Calculated properties

CoNiTe2O2 in P4mm, (001) biaxial strain, ε = +1.2% / DFT-r2SCAN (remark: doubtful) / frequency of the lowest Γ-point optical mode (negative values denote imaginary frequencies): -37.56 cm-1
ZrTi2TaN4 in P2/m / SevenNet-0 (machine-learned potential) / frequency of the lowest Γ-point optical mode (negative values denote imaginary frequencies): -44.92 cm-1
ZrGaAl in Pmma / DFT-PBEsol (remark: doubtful: it relaxed to a cell whose proportions differ from the given one's by over 8%) / frequency of the lowest Γ-point optical mode (negative values denote imaginary frequencies): 63.72 cm-1
LaYGaSn in Amm2 / MACE-MPA-0 (machine-learned potential) / frequency of the lowest Γ-point optical mode (negative values denote imaginary frequencies): 62.06 cm-1
Ta2W4Mo in R-3m, -0.8% [0001] uniaxial strain / DFT-r2SCAN / frequency of the lowest Γ-point optical mode (negative values denote imaginary frequencies): 135.8 cm-1
BeTe in P-3m1 / rVV10 / frequency of the lowest Γ-point optical mode (negative values denote imaginary frequencies): 33.23 cm-1
HfSnS4 in P3m1, +4.5% uniaxial strain along [1-100] / HSE06+D3 / frequency of the lowest Γ-point optical mode (negative values denote imaginary frequencies): 17.18 cm-1
Hf2WIn in P4/mmm / DFT-PBEsol / frequency of the lowest Γ-point optical mode (negative values denote imaginary frequencies): 99.85 cm-1
Ti3Sn in Pm-3m, under biaxial strain of +1.6% in the (001) plane, other dimensions fixed / DFT-PBEsol / frequency of the lowest Γ-point optical mode (negative values denote imaginary frequencies): 151.8 cm-1
TaWZr2C4 in Pmm2 / PET-OMat-S (machine-learned potential) / frequency of the lowest Γ-point optical mode (negative values denote imaginary frequencies): 74.60 cm-1
CaPtFeSi2 in I-4m2 / PET-OMat-S (machine-learned potential) / frequency of the lowest Γ-point optical mode (negative values denote imaginary frequencies): 159.3 cm-1
ScPt8 in I4/mmm / SevenNet-0 (machine-learned potential) / frequency of the lowest Γ-point optical mode (negative values denote imaginary frequencies): 53.52 cm-1
ZrIn2Al in I4/mmm / DFT-HSE06 / frequency of the lowest Γ-point optical mode (negative values denote imaginary frequencies): 93.27 cm-1
YbCo2 in Fd-3m, under biaxial strain of +3% in the (001) plane, other dimensions fixed / SevenNet-0 (machine-learned potential) / frequency of the lowest Γ-point optical mode (negative values denote imaginary frequencies): -37.85 cm-1
Mo3S3Se2Te in Cm, under biaxial strain of +1.5% in the (001) plane, other dimensions fixed / r2SCAN+D3(BJ) / frequency of the lowest Γ-point optical mode (negative values denote imaginary frequencies): 93.17 cm-1
InAl3AsP3 in Amm2 / rev-vdW-DF2 / frequency of the lowest Γ-point optical mode (negative values denote imaginary frequencies): 64.09 cm-1
MgCd4Se2Te3 in I-4m2 / SevenNet-0 (machine-learned potential) / frequency of the lowest Γ-point optical mode (negative values denote imaginary frequencies): 28.49 cm-1
CsSnCO3F in P-6m2 / SevenNet-0 (machine-learned potential) / frequency of the lowest Γ-point optical mode (negative values denote imaginary frequencies): -266.5 cm-1
SrCaMgAsSb in Cmc21 / PET-OMAD-S (machine-learned potential) / frequency of the lowest Γ-point optical mode (negative values denote imaginary frequencies): 58.22 cm-1 / lattice thermal conductivity (κ_xx + κ_yy + κ_zz)/3 at 300 K: 2.018 W m-1 K-1 / average lattice thermal conductivity of the isotopically pure crystal at 300 K: 2.031 W m-1 K-1
ZrTaSnS6 in P3m1, lattice parameters set to ZrTaSnSe6 values / r2SCAN+D3(BJ) / frequency of the lowest Γ-point optical mode (negative values denote imaginary frequencies): 13.32 cm-1
Cs2SnCl2Br2 in I4/mmm / DFT-r2SCAN (remark: doubtful) / frequency of the lowest Γ-point optical mode (negative values denote imaginary frequencies): -74.68 cm-1
InGaPSb in Pmm2 / DFT-r2SCAN / frequency of the lowest Γ-point optical mode (negative values denote imaginary frequencies): 33.58 cm-1
B11 TiCu, (100) biaxial strain, ε = +2.4% / DFT-HSE06 / frequency of the lowest Γ-point optical mode (negative values denote imaginary frequencies): 174.5 cm-1
Hf2SSe2Te in P3m1 / rVV10 / frequency of the lowest Γ-point optical mode (negative values denote imaginary frequencies): 20.85 cm-1
Zr5Ta in P-62m, on the lattice of Ti5Ta / PET-OMat-S (machine-learned potential) / frequency of the lowest Γ-point optical mode (negative values denote imaginary frequencies): -106.4 cm-1
AgSbO3 in C2/m / DFT-r2SCAN / frequency of the lowest Γ-point optical mode (negative values denote imaginary frequencies): 63.04 cm-1 / lattice thermal conductivity (κ_xx + κ_yy + κ_zz)/3 at 300 K: 2.927 W m-1 K-1 / average lattice thermal conductivity of the isotopically pure crystal at 300 K: 2.933 W m-1 K-1
InBiO2 in P6_3/mmc, under biaxial strain of -3.6% in the (11-20) plane, other dimensions fixed / DFT-r2SCAN / frequency of the lowest Γ-point optical mode (negative values denote imaginary frequencies): 18.73 cm-1
Al4Sn2TeS in I-4 / PET-MAD-S 1.6 (machine-learned potential) / frequency of the lowest Γ-point optical mode (negative values denote imaginary frequencies): 63.89 cm-1
SnGe8Pb3 in Pmm2 / DFT-r2SCAN / frequency of the lowest Γ-point optical mode (negative values denote imaginary frequencies): 10.75 cm-1
hexagonal ZrO in P-62m, shear strain of +1.8% between the [0001] and [1-100] directions / DFT-PBEsol / frequency of the lowest Γ-point optical mode (negative values denote imaginary frequencies): 189.3 cm-1
monoclinic WP2, (100) biaxial strain, ε = -1.5% / DFT-PBEsol / frequency of the lowest Γ-point optical mode (negative values denote imaginary frequencies): 138.4 cm-1
NiPdAg4 in Pmmm, lattice parameters set to PtPdAg4 values / DFT-HSE06 / frequency of the lowest Γ-point optical mode (negative values denote imaginary frequencies): 41.19 cm-1